Computed values

When Y4AuZn3 [P4/mmm] is calculated with r2SCAN, the unscreened Drude ħω_p is 3.74 eV, the lowest principal unscreened plasma frequency is 3.20 eV, the lowest bulk plasmon energy is 12.58 eV, the −ε1/ε2 at 633 nm is 0.04, the percentage of solar radiation absorbed by an opaque slab is 46 % and the T_lum (film thickness 10 nm) is 31 %.
When La2IrSi [P21/m, no. 11] is calculated with r2SCAN, the unscreened Drude ħω_p is 2.60 eV, the lowest principal unscreened plasma frequency is 1.96 eV, the lowest bulk plasmon energy is 12.41 eV, the percentage of solar radiation absorbed by an opaque slab is 49 %, the T_lum (film thickness 10 nm) is 27 % and the bandwidth of hyperbolic dispersion is 0.00 eV.